Calculated properties

At the PBEsol ΔSCF on r2SCAN+rVV10 geometries level, an N atom (bonded to H and 2 C, and to Si of the surface; donating an H bond to N) of intact adsorbed HNMe2 on amorphous Si3N4 with surface densities of 4.3 F per nm² and 4.3 NH per nm² (θ = 0.86 nm⁻²) (remark: not checked against measurements; one small patch, and a learned potential made the glass; the surface is metastable, as it has a lower form) shows a core-level N 1s binding-energy shift (relative to N bonded to H and 2 C in gaseous HNMe2) of 0.73 eV.
At the PBEsol ΔSCF on HSE06 geometries level, an N atom (bonded to 2 Al at 1.88 to 1.97 Å, 1 Si at 1.93 Å and 1 Ga at 2.12 Å; 3.3 Å from the defect's centre; 0.4 Å into the Al0.25Ga0.75N from the interface at the N face (000-1) of Al0.25Ga0.75N) at an N vacancy (charge +1; 3.3 Å into the Al0.25Ga0.75N from the interface at the N face (000-1) of Al0.25Ga0.75N) in a stack of Si3N4/Al0.25Ga0.75N stack with interfaces on the polar Al0.25Ga0.75N faces (remark: atoms' shifts narrowly missed their lab check; one small model of the interface) shows a core-level N 1s binding-energy shift (relative to the mean line inside the Al0.25Ga0.75N without the defect) of 0.91 eV, an initial-state part of the N 1s shift (relative to the mean line inside the Al0.25Ga0.75N without the defect) of 0.96 eV and a final-state (screening) part of the N 1s shift (relative to the mean line inside the Al0.25Ga0.75N without the defect) of -0.05 eV.